First-principles data

According to transition-state theory on r2SCAN+rVV10, the reaction O-AsCl2* + H2O → O-AsCl(OH)* + HCl (co-reactant's ligand exchange; following O-H* + AsCl3 → O-AsCl2* + HCl; the grafted As is bonded to one O of the surface) on hydroxylated α-cristobalite SiO2(101) (single silanols, 4.9 OH/nm²) (lateral cell size 1.63 nm²) (remark: this method missed its lab check on barriers; a higher saddle may lie on the way; the products lie above the transition state) has a log10 of the rate constant (s⁻¹) for reaction from the adsorbed state at 300 °C of 4.4 and a log10 of the rate constant (s⁻¹) for reaction from the adsorbed state at 400 °C of 5.5.
At the transition-state theory on HSE06-D3(BJ)//r2SCAN+rVV10 level, the etch step (*N)2(*NH)SiH + HF(g) + NH3(g) → (*N)2SiHF···*NH2 + NH3(g) (HF adding across the Si-N back bond (to *NH), with NH3 as the proton's relay) on β-Si3N4(0001) surface with 6.0 Si-H and 6.0 NH groups per nm² (1.50 nm² slab model) (remark: r2SCAN+rVV10 missed its lab check on barriers; the products lie above the transition state) shows a log10 of the rate constant in s⁻¹ for reaction from the adsorbed state at 25 °C of -8.0, a log10 of the rate constant in s⁻¹ for reaction from the adsorbed state at 250 °C of 0.1 and a log10 of the rate constant in s⁻¹ for reaction from the adsorbed state at 600 °C of 4.5.
At the transition-state theory on r2SCAN+rVV10 level, the reaction TiCl3* → TiCl2* + Cl* (further dissociation; following TiCl4 → TiCl3* + Cl*; the grafted Ti is bonded to two Ge of the surface) on Ge(100)-p(2×2) with tilted dimers and no adsorbates (lateral cell area of 1.28 nm²) (remark: not checked against measurements; a spin crossing wasn't calculated) shows a log10 of the rate coefficient for crossing the barrier, in s⁻¹, at 100 °C of -6.3, a log10 of the rate coefficient for crossing the barrier, in s⁻¹, at 200 °C of -2.3, a log10 of the rate coefficient for crossing the barrier, in s⁻¹, at 300 °C of 0.2 and a log10 of the rate coefficient for crossing the barrier, in s⁻¹, at 400 °C of 2.0.
At the transition-state theory on HSE06-D3(BJ)//r2SCAN+rVV10 level, the reaction Ge2H6(g) → Ge2H5* + H* (dissociative adsorption) at the two atoms of the upper terrace's last dimer (bare Si and bare Si) on otherwise H-covered Si(001)-2×1 with rebonded SB steps (4.73 nm² cell) (remark: r2SCAN+rVV10 missed its lab check on barriers) shows a log10 of the rate constant in s⁻¹ from the adsorbed state at 800 °C of 11.5 and a log10 of the rate constant in s⁻¹ from the adsorbed state at 1000 °C of 11.6.